First-principles data

When SrC18 (P-62m) is calculated with r2SCAN+rVV10, the C–C nearest-neighbor distance is 1.42 Å and the Sr–C nearest-neighbor distance is 2.89 Å.

We ran r2SCAN on Al3 Rh1 Zr2 (#166) and found that its volume-specific absorption cross-section σ$_{abs}$/V of a small sphere in H₂O (400–700 nm) is 19 μm²/μm³ and its volume-specific absorption cross-section σ$_{abs}$/V of a small sphere in H₂O (700–1350 nm) is 4.8 μm²/μm³.